Simulation summary

Task: estimate the RPBE//rev-vdW-DF2 result for CH2C(CH)OH on the (0001) surface of ruthenium (remark: the same calculation in rev-vdW-DF2 missed its lab check).
Answer: formation energy referenced to gas-phase CH4, H2O and H2 3.98 eV